{"compound": "trigonal NbBaP2O8", "space_group": "P-3m1", "system": "substitutional Si on the P site (Si_P), 16.7% Si-doped", "method": "PBEsol", "density of states within about 0.4 eV of the Fermi level [states/eV per atom]": 0.332}
{"compound": "tetragonal Ag2YSi2", "space_group": "I4/mmm", "system": "neutral Si self-interstitial (Si_i), supercell of 25 atoms", "method": "r²SCAN", "density of states within about 0.4 eV of the Fermi level [states/eV per atom]": 0.222}
{"compound": "orthorhombic Al6NiCo3Ru2", "space_group": "Pmmm", "system": "neutral Ni-on-Al antisite defect (Ni_Al) (next to 6 Al, 4 Co, 2 Ni and 2 Ru), supercell of 24 atoms", "method": "PBEsol", "density of states within about 0.4 eV of the Fermi level [states/eV per atom]": 0.619, "spin polarisation near the Fermi level [%]": -4.23, "net spin moment of the cell [μB]": 1.489, "largest spin moment on one atom [μB]": 0.379}
{"compound": "hexagonal Ru6ZrP4", "space_group": "P-6m2", "system": "neutral vacant Ru site (Va_Ru) (4-fold site), supercell of 33 atoms", "method": "rev-vdW-DF2", "density of states within about 0.4 eV of the Fermi level [states/eV per atom]": 0.461}
{"compound": "tetragonal Ni2ZrSi2", "space_group": "I4/mmm", "system": "substitutional Pd on the Ni site (Pd_Ni), on 1 of 10 sublattice sites", "method": "PBEsol", "density of states within about 0.4 eV of the Fermi level [states/eV per atom]": 0.603}
{"compound": "tetragonal Pt12ScMg3", "space_group": "P4/mmm", "system": "neutral Sc-on-Mg antisite defect (Sc_Mg) (site 1 of 2), supercell of 32 atoms", "method": "r²SCAN", "density of states within about 0.4 eV of the Fermi level [states/eV per atom]": 0.707}
{"compound": "La3Ag3Zn8", "space_group": "C2/m", "system": "Ba substituting for La (site 1 of 2), 1 in 6", "method": "vdW-DF", "density of states within about 0.4 eV of the Fermi level [states/eV per atom]": 0.526}
{"compound": "monoclinic Ag9Au2Pt16", "space_group": "C2/m", "system": "well-separated dopants", "method": "r²SCAN", "density of states within about 0.4 eV of the Fermi level [states/eV per atom]": 0.859, "interaction energy of the pair (negative for attraction) [eV]": -0.012}